First-principles data

When a neutral Cs interstitial in Cs2Hg3Se4 (space group C2/m) (36-atom cell) is calculated with PBEsol, the greatest distance moved by any host atom is 3.127 Å. We ran LDA on a neutral Ba interstitial (Ba$_{\mathrm{i}}$) in Ba$_{3}$Sc$_{2}$O$_{7}$ (space group I4/mmm) (24-atom supercell) and found that its near-Fermi-level density of states (DOS, window half-width ≈ 0.4 eV) is 0.798 states/eV per atom. When neutral In on the Al site (In$_{\mathrm{Al}}$) (site 4 of 4) in In$_{2}$Al$_{2}$N$_{3}$Sb (space group Pm) (32-atom cell, μ$_{i}$ = μ$_{i}$(pure element)) is calculated with HSE06 (remark: doubtful: it includes the strain energy of another functional's geometry), the formation enthalpy is 2.43 eV. We ran vdW-DF-cx on the (110) surface of PdNiCu (space group I4mm) (3.7 Å film) and found that its magnetization M is 0.30 μB/atom.